* Zr₃PdZn₈ (Cm), neutral vacancy on the Zr sublattice (next to 3 Pd, 12 Zn and 1 Zr), 36-atom supercell, elemental reference states: LDA (remark: doubtful: it includes the strain energy of another functional's geometry) formation enthalpy 3.46 eV
* Hg₄SSe₂Te (I4̄2m), neutral Se antisite on the S site, 32-atom supercell, elemental reference states: r²SCAN formation enthalpy -0.05 eV
* Ti₃RhZn₂ (P4mm), neutral C interstitial, 24-atom supercell, elemental reference states: MACE-MPA-0 (machine-learned potential) formation enthalpy -0.40 eV
* UFe₄Al₈ (C2/m), neutral vacancy on the Al sublattice (12-fold site), 26-atom supercell, elemental reference states: mBEEF (remark: doubtful: it includes the strain energy of another functional's geometry) formation enthalpy 2.27 eV
* Au12Ag3Zn (P4/mmm), neutral Au vacancy (site 1 of 5), 32-atom cell, from the pure elements: LDA (remark: doubtful: it includes the strain energy of another functional's geometry) formation enthalpy 1.54 eV
* In₂Ga₄As₅Sb (C2), neutral vacancy on the Ga sublattice (next to 3 As and 1 Sb), 24-atom supercell, elemental reference states: GGA-PBEsol (remark: doubtful: it relaxed to a cell whose proportions differ from the given one's by over 8%) formation enthalpy 2.26 eV
* Ta₁₃Nb₃ (Amm2), neutral vacancy on the Nb sublattice (next to 2 Nb and 6 Ta), Ta-rich limit, 32-atom supercell: HSE (remark: doubtful: it includes the strain energy of another functional's geometry) formation enthalpy 2.91 eV
* Y₄BiAs₂Se (P2/m), neutral Bi self-interstitial, 32-atom supercell, elemental reference states: GGA-PBEsol formation enthalpy 3.49 eV
* Ti₃Al (I4/mmm), neutral vacancy on the Al sublattice, Ti-rich limit, 36-atom supercell: GGA-PBEsol formation enthalpy 2.30 eV
* YZr₃Al₈ (P3m1), neutral Zr antisite on the Al site (site 1 of 4), 36-atom supercell, elemental reference states: GGA-PBEsol formation enthalpy 1.06 eV
* NaGaGeO₄ (I4̄), neutral F interstitial, 35-atom supercell, elemental reference states: SevenNet-0 (machine-learned potential) formation enthalpy -0.64 eV
* RbScF₂Cl₂ (P4/mmm), neutral vacancy on the Rb sublattice, 24-atom supercell, elemental reference states: LDA (remark: doubtful: it includes the strain energy of another functional's geometry) formation enthalpy 5.66 eV
* Zr₂IBr₅ (Amm2), neutral vacancy on the I sublattice, 32-atom supercell, elemental reference states: LDA (remark: doubtful: it includes the strain energy of another functional's geometry) formation enthalpy 3.71 eV
* TaTi2SnSe8 (P3m1), neutral Se vacancy (site 5 of 8), 36-atom cell, from the pure elements: HSE06+D3(BJ) (remark: doubtful: it includes the strain energy of another functional's geometry) formation enthalpy 3.00 eV
* CsNbP₂O₈ (C2/m), neutral H interstitial, 36-atom supercell, elemental reference states: GGA-PBEsol formation enthalpy 0.62 eV
* Sr₂NiGe₂ (C2/m), neutral vacancy on the Ni sublattice, 30-atom supercell, elemental reference states: r²SCAN formation enthalpy 0.98 eV
* Ti5Si (R32), neutral Si vacancy, 24-atom cell, Ti-rich: LDA (remark: doubtful: it includes the strain energy of another functional's geometry) formation enthalpy 2.56 eV
* InGa₇PSb₇ (Cm), neutral Sb self-interstitial, 32-atom supercell, elemental reference states: MS0 (remark: doubtful: it includes the strain energy of another functional's geometry) formation enthalpy 2.76 eV
* CuC₄N₂H₄Cl₂, neutral vacancy on the Cl sublattice in a sheet, 26-atom supercell, elemental reference states: r2SCAN+rVV10 formation enthalpy 1.69 eV
* Mg₃GeSi₄N₈ (C2), neutral vacancy on the Si sublattice (site 2 of 3), 32-atom supercell, elemental reference states: MACE-MPA-0 (machine-learned potential) formation enthalpy 5.23 eV
* HfAgZn (P6̄2m), neutral vacancy on the Ag sublattice (next to 2 Ag, 3 Hf and 6 Zn), 27-atom supercell, elemental reference states: PET-MAD-S 1.6 (machine-learned potential) formation enthalpy 0.73 eV
* IrCoGa₂ (Fm3̄m), neutral H interstitial, 32-atom supercell, elemental reference states: r²SCAN formation enthalpy 0.97 eV
* Mn2SnF6 (P-31m), neutral Mn vacancy, 27-atom cell, from the pure elements: HSE (remark: doubtful) formation enthalpy 2.75 eV
* Ba3AgSb2O9 (P-3m1), neutral H interstitial, 45-atom cell, from the pure elements: PET-MAD-S 1.6 (machine-learned potential) formation enthalpy -1.06 eV